Formula, System, Functional, Remark, Average Ti polar off-centering along a [angstrom], Mean polar off-centring of titanium along the b axis [angstrom], Mean polar displacement Δ_Ti along c [angstrom]
perovskite SrTiO3 with 1 Ba for Sr in 4 formula units, "(111) film clamped to the lattice of SrRuO3, space group Pm, pseudocubic axes a ≤ b ≤ c", LDA, not checked against measurements; functionals disagree on how polar it is; for one orientation of the dopants; its symmetry isn't settled; omits the quantum motion that keeps real SrTiO3 non-polar; includes local shifts around the defects, 0.006, 0.031, 0.031